First-principles data

We ran PBEsol on TiSi2 (Strukturbericht C54), (011) twin boundary, Si on Ti site (one antisite atom per 1.13 nm², with a the shortest axis and c the longest) (remark: not checked against measurements) and found that its E_seg,min (from a substitutional site in bulk TiSi2, negative if bound) is -0.80 eV.